First-principles data

crystal; case; theory; remark; energy of the pre-reaction complex relative to the gas-phase molecule and the bare glass [eV]
borophosphosilicate glass with three B and two P to 14 Si (modelled as Si28B6P4O75); reaction B-O + NH3 → B-NH2 + H-O of one molecule with one B-O bond, at one 1.37 Å bond picked for a low transition state, with the attacked B bonded to 3 O, and the leaving O to 1 B and 1 Si at an angle of 144° to the bond; r2SCAN+rVV10; "not checked against measurements; the glass is a bond-switching model"; -0.53
amorphous hydrogenated silicon carbide (a-SiC:H) containing 42 at.% hydrogen (Si40C44H60 model); reaction Si-CH3 + H2O → Si-OH + CH4 of one molecule with one Si-CH3 bond, at one 1.89 Å bond picked as typical, with the attacked Si bonded to 4 C, and the leaving C to 3 H and 1 Si at angles of 104°, 109° and 122° to the bond; rev-vdW-DF2 on r2SCAN+rVV10 geometries; "not checked against measurements; the glass is a bond-switching model"; -0.36
Si36N22C28H54 model of a-SiCN:H at 39 at% H; reaction Si-CH3 + H2O → Si-OH + CH4 of one molecule with one Si-CH3 bond, at one 1.86 Å bond picked as typical, with the attacked Si bonded to 2 N and 2 C, and the leaving C to 3 H and 1 Si at angles of 110°, 110° and 113° to the bond; r2SCAN on r2SCAN+rVV10 geometries; "not checked against measurements; the glass is a bond-switching model"; -0.34
methyl-terminated OSG (SiCOH) with Me/Si ≈ 0.33 (Si30C10O55H30 cell); reaction Si-CH3 + H2 → Si-H + CH4 of one molecule with one Si-CH3 bond, at one 1.83 Å bond picked for a low product, with the attacked Si bonded to 3 O and 1 C, and the leaving C to 3 H and 1 Si at angles of 110°, 111° and 112° to the bond; r2SCAN+rVV10; "not checked against measurements; the glass is a bond-switching model"; 0.22
porous organosilicate glass (SiCOH) with two methyl groups to three Si (modelled as Si27C18O45H54); reaction Si-CH3 + NH3 → Si-NH2 + CH4 of one molecule with one Si-CH3 bond, at one 1.84 Å bond picked as typical, with the attacked Si bonded to 3 O and 1 C, and the leaving C to 3 H and 1 Si at angles of 111°, 111° and 112° to the bond; r2SCAN on r2SCAN+rVV10 geometries; "not checked against measurements; the glass is a bond-switching model"; -0.14
amorphous SiBCN with 8 at.% H (Si28B24N54C8H10 model); reaction B-N + H2O → B-OH + H-N of one molecule with one B-N bond, at one 1.45 Å bond picked for a low transition state, with the attacked B bonded to 3 N, and the leaving N to 1 H and 2 B at angles of 104° and 118° to the bond; PBE0-D3(BJ) on r2SCAN+rVV10 geometries; "not checked against measurements; the glass is a bond-switching model; other bonds change too; this glass's gap and easiest reactions may be those of defects"; -1.20
FSG dielectric (SiOF) with [F] = 7 at.% (Si36F8O68); reaction Si-F + H2O → Si-OH + HF of one molecule with one Si-F bond, at one 1.58 Å bond picked for a low product, with the attacked Si bonded to 1 F and 3 O, and the leaving F to 1 Si; r2SCAN on r2SCAN+rVV10 geometries; "not checked against measurements; the glass is a bond-switching model"; -0.39
Si32P4O74 supercell representing PSG with Si/P = 8; reaction P=O + H2O → P(OH)-OH of one molecule with one P=O bond, at one 1.45 Å bond picked for a low transition state, with the attacked P bonded to 4 O, and the double bond's O to 1 P; PBE0-D3(BJ) on r2SCAN+rVV10 geometries; "not checked against measurements; the glass is a bond-switching model"; -0.48
non-crystalline SiO2; reaction Si-O + H2 → Si-H + H-O of one molecule with one Si-O bond, at one 1.62 Å bond picked for a low transition state, with the attacked Si bonded to 4 O, and the leaving O to 2 Si at an angle of 132° to the bond; r2SCAN on r2SCAN+rVV10 geometries; "not checked against measurements; a learned potential made the glass"; -0.01
Si46N32C26H28 model of a-SiCN:H at 21 at% H; reaction Si-H + NH3 → Si-NH2 + H2 of one molecule with one Si-H bond, at one 1.49 Å bond picked for a low product, with the attacked Si bonded to 1 H, 2 N and 1 C, and the leaving H to 1 Si; rev-vdW-DF2 on r2SCAN+rVV10 geometries; "not checked against measurements; the glass is a bond-switching model; this glass's gap and easiest reactions may be those of defects"; -0.34
non-crystalline MgSiO3; reaction Si-O + NH3 → Si-NH2 + H-O of one molecule with one Si-O bond, at one 1.61 Å bond picked as typical, with the attacked Si bonded to 4 O, and the leaving O to 1 Si and 3 Mg at angles of 82°, 99° and 113° to the bond; rev-vdW-DF2 on r2SCAN+rVV10 geometries; "not checked against measurements; a learned potential made the glass; other bonds change too; the search is unsure in glasses with a metal"; 1.10
a-SiO2 with OH:Si = 1:6 (Si36O75H6 cell); reaction Si-OH + H2 → Si-H + H2O of one molecule with one Si-OH bond, at one 1.62 Å bond picked as typical, with the attacked Si bonded to 4 O, and the leaving O to 1 H and 1 Si at an angle of 124° to the bond; r2SCAN+rVV10; "not checked against measurements; the glass is a bond-switching model"; 0.05
amorphous SiOCN with 11 at.% H (Si40O40N18C10H14 model); reaction Si-C + HF → Si-F + H-C of one molecule with one Si-C bond, at one 1.98 Å bond picked for a low transition state, with the attacked Si bonded to 2 O, 1 N and 1 C, and the leaving C to 2 H and 2 Si at angles of 97°, 109° and 140° to the bond; r2SCAN on r2SCAN+rVV10 geometries; "not checked against measurements; the glass is a bond-switching model"; -0.46
non-crystalline HfO2; reaction Hf-O + NH3 → Hf-NH2 + H-O of one molecule with one Hf-O bond, at one 3.55 Å bond picked for a low transition state, with the attacked Hf bonded to 6 O, and the leaving O to 3 Hf at angles of 85°, 95° and 126° to the bond; PBE0-D3(BJ) on r2SCAN+rVV10 geometries; "not checked against measurements; a learned potential made the glass; other bonds change too; the search is unsure in glasses with a metal; counted from a lower form of the glass"; 0.27
a-Si:H (10% H, H12Si108 cell); reaction Si-H + H2 → Si-H + H2 of one molecule with one Si-H bond, at one 1.49 Å bond picked for a low transition state, with the attacked Si bonded to 2 H and 2 Si, and the leaving H to 1 Si; PBE0-D3(BJ) on r2SCAN+rVV10 geometries; "not checked against measurements; a learned potential made the glass; some cells of the glass have a lower form"; -0.16
organosilicate glass (SiCOH) with 25% of its bridges as Si-CH2-Si (Si32C16O48H32 model); reaction Si-O + H2 → Si-H + H-O of one molecule with one Si-O bond, at one 1.62 Å bond picked for a low product, with the attacked Si bonded to 4 O, and the leaving O to 2 Si at an angle of 162° to the bond; PBE0-D3(BJ) on r2SCAN+rVV10 geometries; "not checked against measurements; the glass is a bond-switching model"; -0.10